DFT results

Calculations on Fm-3m Ag(100) on R3m InSe(0001) with r2SCAN+rVV10 (remark: this method failed a lab check: work of separation) yield a work of separation of 0.591 J/m².
With r2SCAN+rVV10, we obtain for Fm-3m NbN(100) on Fm-3m Rb2Te(111), fit 2 (remark: this method failed a lab check: work of separation) a work of separation of 0.340 J/m².
With r2SCAN+rVV10, we obtain for BaNiF₆ (112̄0) (R3̄m) covered by Ta (111) (Im3̄m) (remark: this method failed a lab check: work of separation) a work of separation of 4.40 J/m².
With r2SCAN+rVV10, we obtain for LaFeO₃ (001) (Pnma) covered by MgAl₂C₂ (101̄1) (P3̄m1), fit 2 a work of separation of 1.86 J/m², a shortest distance across of 1.77 Å and an interface dipole of -0.482 eV.
Calculations on KLaTe₂ (0001) (R3̄m) covered by BaGeF₆ (112̄0) (R3̄m) with r2SCAN+rVV10 yield a work of separation of 0.178 J/m², a shortest distance across of 2.62 Å and an interface dipole of 0.181 eV.
With r2SCAN+rVV10, we obtain for Al₂O₃ (0001) (R3̄c) covered by Nd₂O₂Se (0001) (P3̄m1) a work of separation of 1.84 J/m², a shortest distance across of 1.79 Å and an interface dipole of -0.991 eV.
With r2SCAN+rVV10, we obtain for KLuS₂ (101̄1) (R3̄m) covered by AgInTe₂ (110) (I4̄2d) a work of separation of 0.461 J/m², a shortest distance across of 2.52 Å and an interface dipole of 1.57 eV.
With r2SCAN+rVV10, we obtain for CuInSe₂ (110) (I4̄2d) covered by Na₂Se (110) (Fm3̄m) a work of separation of 0.564 J/m², a shortest distance across of 2.64 Å and an interface dipole of -1.27 eV.
With r2SCAN+rVV10, we obtain for Ge (111) (Fd3̄m) covered by NaH (100) (Fm3̄m), fit 3 a work of separation of 0.923 J/m², a shortest distance across of 1.61 Å and an interface dipole of -2.71 eV.
Calculations on NaI (110) (Fm3̄m) covered by ZnS (110) (F4̄3m) with r2SCAN+rVV10 yield a work of separation of 0.334 J/m², a shortest distance across of 2.69 Å and an interface dipole of 1.11 eV.
Calculations on W (110) (Im3̄m) covered by ScPt (110) (Pm3̄m) with r2SCAN+rVV10 yield a work of separation of 4.18 J/m², a shortest distance across of 2.70 Å and a contact potential of -1.29 eV.
Calculations on SiC (110) (F4̄3m) covered by Ti₅Si₃ (101̄0) (P6₃/mcm) with r2SCAN+rVV10 (remark: this method failed a lab check: work of separation) yield a work of separation of 4.31 J/m².
Calculations on I41/amd ZrSiO4(110) on Fm-3m SnTe(100) with r2SCAN+rVV10 yield a work of separation of 0.332 J/m², a shortest distance across of 2.79 Å and an interface dipole of 0.0224 eV.
With r2SCAN+rVV10, we obtain for Fm-3m Ni(100) on Pm-3m TbHg(100) a work of separation of 3.91 J/m², a shortest distance across of 2.42 Å and a contact potential of 1.67 eV.
Calculations on SrS (100) (Fm3̄m) covered by PbS (100) (Fm3̄m), fit 2 with r2SCAN+rVV10 yield a work of separation of 0.443 J/m², a shortest distance across of 3.00 Å and an interface dipole of 0.643 eV.
Calculations on Cu (111) (Fm3̄m) covered by Nb₅B₆ (010) (Cmmm), fit 4 with r2SCAN+rVV10 yield a work of separation of 3.77 J/m², a shortest distance across of 2.48 Å and a contact potential of -0.846 eV.
Calculations on SrUO₄ (011̄2) (R3̄m) covered by BN (0001) (P6₃/mmc) with r2SCAN+rVV10 yield a work of separation of 0.423 J/m², a shortest distance across of 1.53 Å and an interface dipole of 0.643 eV.
Calculations on BP (110) (F4̄3m) covered by Zn₃P₂ (100) (P4₂/nmc) with r2SCAN+rVV10 yield a work of separation of 1.46 J/m², a shortest distance across of 1.98 Å and an interface dipole of -0.602 eV.
With r2SCAN+rVV10, we obtain for Pnma NiSi(001) on P-31m CdAs2O6(10-10) (remark: this method failed a lab check: work of separation) a work of separation of 2.81 J/m².
With r2SCAN+rVV10, we obtain for Ba₂HfS₄ (001) (I4/mmm) covered by MgTe (112̄0) (P6₃mc) a work of separation of 0.415 J/m², a shortest distance across of 2.47 Å and an interface dipole of 1.66 eV.
Calculations on MoO₂ (100) (P2₁/c) covered by WC (112̄0) (P6̄m2) with r2SCAN+rVV10 yield a work of separation of 3.11 J/m², a shortest distance across of 1.96 Å and a contact potential of 0.370 eV.
Calculations on Ga₂O₃ (100) (C2/m) covered by CdSe (100) (F4̄3m) with r2SCAN+rVV10 yield a work of separation of 0.541 J/m², a shortest distance across of 2.36 Å and an interface dipole of -0.0180 eV.
Calculations on Bi₂Se₃ (0001) (R3̄m) covered by Ag (110) (Fm3̄m) with r2SCAN+rVV10 (remark: this method failed a lab check: work of separation) yield a work of separation of 0.806 J/m².
With r2SCAN+rVV10, we obtain for Ir (001) on top of orthorhombic perovskite-type CaSnO₃ (001) (remark: this method failed a lab check: a work of adhesion's change between two substrates) a work of separation of 2.28 J/m², a work of adhesion (at most twice the metal's surface energy) of 2.28 J/m² and a contact angle of 111 degrees.